Computed values

With r²SCAN, we obtain for trigonal Cs3Er(AsO4)2 in P-3m1 a mean Bader basin volume (Cs) of 33.3 Å³, a mean Bader basin volume (Er) of 12.8 Å³, a mean Bader basin volume (As) of 7.4 Å³ and a mean Bader basin volume (O) of 17.0 Å³.
Calculations on trigonal Ca3ZnGe5O14 in P321 with r²SCAN yield a mean Bader basin volume (Ca) of 12.2 Å³, a mean Bader basin volume (Zn) of 8.6 Å³, a mean Bader basin volume (Ge) of 7.5 Å³ and a mean Bader basin volume (O) of 14.2 Å³.